Computed values

[r2SCAN+rVV10] Si(110), with one H on each top Si atom, etch step (*Si)(*SiH)2SiH + HF(g) + NH3(g) → (*Si)(*SiH)2SiF + H2(g) + NH3(g) (HF replacing H, with NH3 as the proton's relay), 1.25 nm² cell (remark: its k-points omit Γ, so the gap may be too wide): calculated initial thin-slab band gap including surface states = 2.07 eV, calculated electronic gap of the thin slab model at the TS geometry, counting surface states = 2.00 eV, calculated thin-slab E_gap incl. surface states after reaction and desorption of any volatile product = 2.08 eV